Calculated properties

| formula | space group | system | method | result |
|---|---|---|---|---|
| PtAlSi | F-43m | - | DFT-PBE | average volume per atom 16.6 Å³ per atom |
| CaZn2 | P6/mmm | wavelength: 633, thickness: 10 | DFT-PBEsol | lowest principal plasma energy 6.39 eV; reflectivity R(λ = 633 nm) 70 %; localized surface plasmon resonance quality factor −ε1/ε2 at 633 nm 1.88; perceptual lightness L* 87; colour coordinate a* 0.00; b* (yellowness/blueness) 0.00 |
| Hf3Zr9O4 | R32 | - | r²SCAN+rVV10 | magnetization M 0.00 μB/atom |
| RbAuF4 | I4/mcm | - | DD-r²SCANH with spin-orbit coupling | computed band gap Eg 7.98 eV |
| InSn2Cl5 | I4/mcm | - | DFT-r2SCAN | magnetization M 0.00 μB/atom |
| K2TeI2Cl4 | C2/m | - | DFT-HSE06 | computed lowest direct bandgap 2.74 eV |
| CdHfO3 | R3c | - | DFT-r2SCAN | average volume per atom 12.8 Å³ per atom |
| rubidium fluorosulfite | P21/m | - | r²SCAN+rVV10 | crystal density 3.05 g/cc; energy relative to competing phases 58 meV/atom; E_coh per atom 4.05 eV atom⁻¹ |
| cubic perovskite thallium manganese fluoride | - | - | DFT-r2SCAN | highest hole effective mass in any crystal direction 9.19 m_e; splitting between the top two valence bands at the VBM 0.00 eV; minimum CB to CB+1 separation ΔE_min around the CBM 1.17 eV; smallest energy separation to the next band among states near the valence band maximum 0.00 eV |
| Si5H3Cl | P3 | - | HSE06+D3 | computed lowest direct bandgap 2.38 eV; crystal density 1.99 g/cc |
| cadmium cyanamide | R-3m | - | r²SCAN+rVV10 | bulk modulus B 103 GPa |
| MoFe2B2 | Pmc21 | - | a learned potential, Reuss's bound at 300 K, on a structure that the potential relaxed and DFT didn't | KR (300 K, MLIP) 242.7 GPa |